{"compound": "LiTlSSe", "space_group": "I2_12_12_1", "system": "neutral S-on-Se antisite, cell size N_atoms = 32", "method": "HSE06 hybrid DFT", "mean outward relaxation of the nearest neighbours around the defect [Å]": -0.090, "largest host-atom relaxation distance [Å]": 0.150}
{"compound": "copper(I) telluride (Cu2Te)", "space_group": "Cmcm", "system": "neutral vacancy on the Cu sublattice (11-fold site), cell size N_atoms = 36", "method": "r2SCAN+D3(BJ)", "mean outward relaxation of the nearest neighbours around the defect [Å]": -0.067, "largest host-atom relaxation distance [Å]": 0.447}
{"compound": "barium peroxide (BaO2)", "space_group": "Cmce", "system": "neutral vacancy on the Ba sublattice (site 1 of 2), cell size N_atoms = 24", "method": "r2SCAN meta-GGA", "mean outward relaxation of the nearest neighbours around the defect [Å]": 0.168, "largest host-atom relaxation distance [Å]": 0.279}
{"compound": "Ba2CaPt7Al2", "space_group": "R-3m", "system": "neutral vacancy on the Al sublattice, cell size N_atoms = 48", "method": "r2SCAN meta-GGA", "mean outward relaxation of the nearest neighbours around the defect [Å]": -0.066, "largest host-atom relaxation distance [Å]": 0.240}
{"compound": "Sc2Rh4ZnGa", "space_group": "P4/mmm", "system": "neutral Rh-on-Sc antisite (site 1 of 2), cell size N_atoms = 32", "method": "r2SCAN meta-GGA", "mean outward relaxation of the nearest neighbours around the defect [Å]": -0.042, "largest host-atom relaxation distance [Å]": 0.042}
{"compound": "ZrCo5", "space_group": "F-43m", "system": "neutral vacancy on the Co sublattice (16-fold site), cell size N_atoms = 24", "method": "r2SCAN meta-GGA", "mean outward relaxation of the nearest neighbours around the defect [Å]": 0.018, "largest host-atom relaxation distance [Å]": 0.045}
{"compound": "SnSi5CGe5", "space_group": "Cm", "system": "neutral Ge-on-Si antisite (site 5 of 5), 36-atom cell", "method": "r2SCAN meta-GGA", "mean outward relaxation of the nearest neighbours around the defect [Å]": 0.059, "largest host-atom relaxation distance [Å]": 0.059}
{"compound": "lutetium oxyselenide (Lu2O2Se)", "space_group": "P6_3/mmc", "system": "neutral vacancy on the Lu sublattice, cell size N_atoms = 30", "method": "r2SCAN meta-GGA", "mean outward relaxation of the nearest neighbours around the defect [Å]": 0.251, "largest host-atom relaxation distance [Å]": 0.279}
{"compound": "Hf3ZrC4", "space_group": "P4/mmm", "system": "neutral vacancy on the C sublattice (next to 5 Hf and 1 Zr), cell size N_atoms = 32", "method": "r2SCAN meta-GGA", "mean outward relaxation of the nearest neighbours around the defect [Å]": 0.074, "largest host-atom relaxation distance [Å]": 0.076}
{"compound": "Zr3Ta2AlC2", "space_group": "P3m1", "system": "neutral vacancy on the Zr sublattice (site 3 of 3), cell size N_atoms = 32", "method": "r2SCAN meta-GGA", "mean outward relaxation of the nearest neighbours around the defect [Å]": 0.087, "largest host-atom relaxation distance [Å]": 0.089}
{"compound": "Pd3CuO6", "space_group": "R3", "system": "neutral Cu-on-Pd antisite (site 1 of 3), cell size N_atoms = 40", "method": "r2SCAN meta-GGA", "mean outward relaxation of the nearest neighbours around the defect [Å]": -0.011, "largest host-atom relaxation distance [Å]": 0.145}
{"compound": "TiCo2B4", "space_group": "Immm", "system": "neutral vacancy on the B sublattice (3-fold site), cell size N_atoms = 35", "method": "r2SCAN meta-GGA", "mean outward relaxation of the nearest neighbours around the defect [Å]": 0.073, "largest host-atom relaxation distance [Å]": 0.201}